DFT results

When a neutral molybdenum-on-tungsten antisite in TaWMoP3 in P3m1 (supercell size: 24 atoms) is calculated with DFT (LDA), the mean outward shift of the defect site's first shell of neighbours is -0.003 Å and the largest shift of a host atom is 0.006 Å.
We ran DFT-PBE on a neutral zinc monovacancy in ordered Mg0.5Zn0.5O in P4/mmm ((001)-oriented, in-plane biaxial strain of +3%, supercell size 32 atoms) and found that its mean outward shift of the defect site's first shell of neighbours is 0.156 Å and its largest shift of a host atom is 0.175 Å.
We ran r²SCAN+rVV10 on a neutral molybdenum monovacancy (site 2 of 4) in Mo4SSeTe6 in P3m1 (supercell size: 36 atoms) and found that its mean outward shift of the defect site's first shell of neighbours is -0.090 Å and its largest shift of a host atom is 0.114 Å.
When a neutral lead monovacancy in PbSnS2 in Amm2 (supercell size: 24 atoms) is calculated with DFT (r2SCAN), the mean outward shift of the defect site's first shell of neighbours is 0.081 Å and the largest shift of a host atom is 0.352 Å.
When a neutral indium-on-scandium antisite in InScO3 in R32 (supercell size: 40 atoms) is calculated with DFT-PBEsol, the mean outward shift of the defect site's first shell of neighbours is 0.050 Å and the largest shift of a host atom is 0.069 Å.
When a neutral tungsten monovacancy (site 2 of 2) in ordered W0.75Mo0.25Si2 in Cmmm (supercell size: 36 atoms) is calculated with DFT-PBE, the mean outward shift of the defect site's first shell of neighbours is -0.045 Å and the largest shift of a host atom is 0.081 Å.
We ran DFT-PBE on a neutral As vacancy in Al2PAs in P-4m2 (32-atom cell) and found that its mean outward shift of the defect site's first shell of neighbours is -0.266 Å and its largest shift of a host atom is 0.370 Å.
We ran DFT-PBE on a neutral lithium monovacancy (site 1 of 2) in Li4GeSiS6 in Cm (supercell size: 36 atoms) and found that its mean outward shift of the defect site's first shell of neighbours is -0.056 Å and its largest shift of a host atom is 0.169 Å.